Task: estimate the HSE06 result for Pd3Zn intermetallic [P-6m2] (on the lattice of Cu3Zn).
Answer: average DOS within approximately ±0.2 eV of the Fermi level 0.478 states/eV per atom and average band velocity magnitude at EF 6.488 10⁵ m/s

Q: What does optB88-vdW give for NiCu5 intermetallic [C2/m]?
A: The average DOS within approximately ±0.4 eV of the Fermi level is 0.434 states/eV per atom.

Q: What does PBEsol give for ScNbRu4 intermetallic [F-43m]?
A: The bulk elastic modulus is 244 GPa.

Task: estimate the HSE06 result for ScZrRuPt [F-43m] (+2% biaxial strain in the (001) plane, other dimensions held).
Answer: calculated band gap Eg 0.0 eV

Q: What does LDA give for nickel aluminum germanide (NiAlGe) [F-43m] (at 8 GPa) (remark: without LO-TO splitting)?
A: The maximum zone-center phonon frequency (no LO-TO splitting) is 321 cm^-1.

Q: What does r2SCAN give for EuOH [R-3m] (-1.5% biaxial strain in the (0001) plane)?
A: The volume per atom is 13 Å3/atom.

Q: What does r2SCAN+SOC give for calcium scandium selenide (Ca2ScSe3) [Immm] (on the lattice of Ca2LaSe3)?
A: The average DOS within approximately ±0.2 eV of the Fermi level is 0.537 states/eV per atom.

Q: What does r2SCAN give for magnesium tantalum fluoride (MgTaF6) [Fm-3m]?
A: The formation energy from the elements is -3.4 eV atom⁻¹.

Q: What does r2SCAN give for rubidium tin cadmium telluride (Rb2SnCd2Te4) [C2/m] (remark: doubtful)?
A: The hole effective mass (harmonic mean over directions) is 0.719 m0.

Task: estimate the r2SCAN+D3(BJ) result for AgAu3TeSe [Cm].
Answer: highest zone-center phonon frequency of the computed cell 217.1 cm^-1 and ΔE_mix vs. P4mm Ag4TeSe and P4mm Au4TeSe -20.03 meV atom⁻¹

Q: What does PET-MAD-S 1.6 (machine-learned potential) give for zirconium tantalum aluminum carbide (ZrTaAlC) [P-3m1]?
A: The lowest optical phonon frequency at Γ (imaginary shown as negative) is 70.80 cm^-1.

Q: What does MACE-MPA-0 (machine-learned potential) give for La3CaAu intermetallic [Pm-3m]?
A: The modulus of rigidity (Hill average) is 10.04 GPa, the VRH-averaged elastic modulus E is 27.45 GPa, the elastic stiffness coefficient c11 is 51.59 GPa, the elastic stiffness coefficient c12 is 25.74 GPa, the elastic stiffness coefficient c44 is 8.48 GPa and the Poisson's ratio νH in the Hill approximation is 0.367.

Q: What does r2SCAN give for Sc2O2ClBr [P4mm]?
A: The electron band mass is 3.05 m0.

Q: What does r2SCAN give for Rb2K2Sr3CaAs4 [Fmm2]?
A: The formation energy from the elements is -1.0 eV atom⁻¹.

Q: What does r2SCAN give for potassium silver oxide (KAgO2) [Pmmm]?
A: The formation energy from the elements is -0.8 eV atom⁻¹.

Task: estimate the LDA result for AlGaSSe2 [Cc].
Answer: volume per atom 26 Å3/atom

Q: What does HSE06 give for GeSiC2 [R3m] (+1% uniaxial strain along [0001], other dimensions held)?
A: The calculated band gap Eg is 1.1 eV.

Q: What does PBEsol give for CaMgCu intermetallic [I4mm]?
A: The in-plane ρ0 × λ (⊥ c) is 12.17 10⁻¹⁶ Ω m², the c-axis resistivity scaling figure of merit (ρ0λ) is 12.90 10⁻¹⁶ Ω m², the Poisson's ratio νH in the Hill approximation is 0.258, the vL (polycrystal) is 4.718 km/s, the transverse wave speed cT in a polycrystalline solid is 2.696 km/s and the Debye temperature from elastic constants is 319.8 K.

Task: estimate the PET-MAD-S 1.6+D3(BJ) (machine-learned potential) result for SbGaF6 [R-3].
Answer: modulus of rigidity (Hill average) 23.10 GPa, VRH-averaged elastic modulus E 53.63 GPa, elastic stiffness coefficient c11 49.93 GPa, elastic stiffness coefficient c12 -2.72 GPa, elastic stiffness coefficient c13 23.94 GPa and elastic stiffness coefficient c33 71.89 GPa

Q: What does PET-MAD-S 1.6 (machine-learned potential) give for titanium palladium platinum germanide (Ti4PdPt3Ge4) [P-43m]?
A: The lowest optical phonon frequency at Γ (imaginary shown as negative) is 102.7 cm^-1.

Task: estimate the HSE06 result for dysprosium platinum bismuth antimonide (Dy4Pt4BiSb3) [P-43m].
Answer: magnetic moment 1.6 μ_B/atom

Task: estimate the r2SCAN result for barium indium gallium germanide (BaInGa2Ge) [Imm2].
Answer: λep 0.440 and electron mean free path λ (300 K) 8.617 nm

Task: estimate the SG4 result for CsSnGaF6 [P1].
Answer: electron band mass 0.95 m0

Q: What does SevenNet-0 (machine-learned potential) give for strontium calcium nitride (SrCa2N2) [P-3m1]?
A: The volume per atom is 19 Å3/atom.